Computed values

At the r2SCAN+rVV10 level, a nanosheet of hexagonal NbS$_2$ (space group P$\bar{6}$m2) (1L nanosheet) shows an E$_{vac}$ − E$_F$ of 6.23 eV.

At the PBEsol level, the (110) surface of tetragonal Cu$_3$PdPt$_2$ (space group P4/mmm) (5.8 Å slab) shows an E$_{vac}$ − E$_F$ of 5.27 eV.

At the r2SCAN level, the (010) surface of Sc5ZrSb6 (space group C2/m) (6.1 Å film) shows an E$_{vac}$ − E$_F$ of 4.02 eV.

At the r2SCAN level, the (110) surface of cubic GaCuRhTa (space group F$\bar{4}$3m) (4.3 Å slab) shows an E$_{vac}$ − E$_F$ of 4.38 eV.

According to LDA, the (10-10) surface of CoPt2Ni3 (space group P-3m1) (9.1 Å film) has an E$_{vac}$ − E$_F$ of 5.08 eV.

At the r2SCAN level, the (001) surface of SrRuPb2O6 (space group P21/c) (8.3 Å film) (remark: doubtful) shows an E$_{vac}$ − E$_F$ of 4.03 eV.

According to PBEsol, a (001) slab of Nb$_3$Ti$_3$Zr (approximately 15 Å thick, indexed in the ordered unit cell, with Ta on the outermost Zr sites) has an E$_{vac}$ − E$_F$ of 3.83 eV.

At the HSE06 level, the (100) surface of orthorhombic Ir$_5$Ta (space group Cmmm) (3.9 Å slab) shows an E$_{vac}$ − E$_F$ of 5.09 eV.

At the HSE06 level, the (10$\bar{1}$0) surface of hexagonal Al$_2$Pt$_3$ (space group P6$_3$/mmc) (9.3 Å slab) shows an E$_{vac}$ − E$_F$ of 4.51 eV.

According to PBEsol, the (10-10) surface of Pt5Al (space group P-62m) (16.6 Å film) has an E$_{vac}$ − E$_F$ of 5.35 eV.

According to HSE06, the (100) surface of Pt7Ag4 (space group C2/m) (8.9 Å film) has an E$_{vac}$ − E$_F$ of 4.64 eV.

At the HSE06 level, a (001) slab of Cu$_2$NiTi (~10 Å slab cut parallel to the {001} planes of the tetragonal parent structure) shows an E$_{vac}$ − E$_F$ of 4.77 eV.

According to HSE06, the (10-10) surface of Sc2HfB6 (space group P6/mmm) (18.8 Å film) has an E$_{vac}$ − E$_F$ of 3.74 eV.

At the PBEsol level, the (10$\bar{1}$0) surface of trigonal Zr$_3$Hf$_2$N$_4$ (space group P$\bar{3}$m1) (5.6 Å slab) shows an E$_{vac}$ − E$_F$ of 3.78 eV.

At the SOGGA level, the (101) surface of tetragonal Mn$_2$WTa$_3$ (space group P4/mmm) (11.7 Å slab) shows an E$_{vac}$ − E$_F$ of 4.09 eV.

According to rev-vdW-DF2, a nanosheet of tetragonal V$_3$S$_2$ (space group I4/mmm) (2 ML) has an E$_{vac}$ − E$_F$ of 4.51 eV.

According to r2SCAN, the (11$\bar{2}$0) surface of hexagonal IrHfGe (space group P6$_3$mc) (10.6 Å slab) (remark: doubtful: the cells may differ in a second way, such as a distortion that only some of them made, so their differences needn't come from the stated change) has an E$_{vac}$ − E$_F$ of 4.40 eV.

At the HSE06 level, the (110) surface of ScPtAgIn (space group F-43m) (4.7 Å film) shows an E$_{vac}$ − E$_F$ of 4.09 eV.

According to MS-PBEl, the (101) surface of L10 IrV (17.4 Å slab) has an E$_{vac}$ − E$_F$ of 4.42 eV.

According to LDA, the (101) surface of tetragonal Zn$_2$CuY$_3$ (space group P4/mmm) (13.2 Å slab) has an E$_{vac}$ − E$_F$ of 3.67 eV.

At the r2SCAN level, the (111) surface of cubic Pt$_3$Rh (space group Pm$\bar{3}$m) (9.0 Å slab) shows an E$_{vac}$ − E$_F$ of 5.64 eV.

At the r2SCAN level, a (010) slab of AlGa$_2$Mg$_3$ (~7 Å slab cut parallel to {001} of the tetragonal parent structure, with In occupying the outermost Mg sites) shows an E$_{vac}$ − E$_F$ of 4.23 eV.

At the r2SCAN level, the (010) surface of orthorhombic ZnRu$_6$V$_5$ (space group Cmmm) (12.6 Å slab) shows an E$_{vac}$ − E$_F$ of 4.89 eV.

According to r2SCAN, the (11$\bar{2}$0) surface of rhombohedral AlPtCaSr (space group R3m) (10.8 Å slab) has an E$_{vac}$ − E$_F$ of 3.03 eV.

At the mBEEF level, the (100) surface of tetragonal HfGe$_2$BiO$_8$ (space group I$\bar{4}$m2) (10.2 Å slab) shows an E$_{vac}$ − E$_F$ of 7.15 eV.

At the PBEsol level, the (110) surface of tetragonal GaZnAg (space group I4mm) (12.2 Å slab) shows an E$_{vac}$ − E$_F$ of 4.34 eV.

According to TASK, the (110) surface of RhPdZnGa (space group P4mm) (12.9 Å film) has an E$_{vac}$ − E$_F$ of 4.53 eV.

According to N12, a (100) film of TiWCu (about 8 Å thick (on the ordered crystal's own axes), with Ni for the outermost Cu) has an E$_{vac}$ − E$_F$ of 3.51 eV.

At the PBEsol level, the (110) surface of Hf5Mn4Ga (space group P4/mmm) (8.9 Å film) shows an E$_{vac}$ − E$_F$ of 4.45 eV.

According to HSE06, a (11$\bar{2}$0) slab of ZnAgHf (roughly 9 Å in thickness, outermost Ag sites occupied by Au) has an E$_{vac}$ − E$_F$ of 4.63 eV.

At the WC level, the (100) surface of orthorhombic AlB$_2$PAs$_2$ (space group Imm2) (5.3 Å slab) shows an E$_{vac}$ − E$_F$ of 5.33 eV.

At the PBEsol level, the (100) surface of orthorhombic In$_2$CuLa (space group Cmcm) (9.0 Å slab) shows an E$_{vac}$ − E$_F$ of 3.69 eV.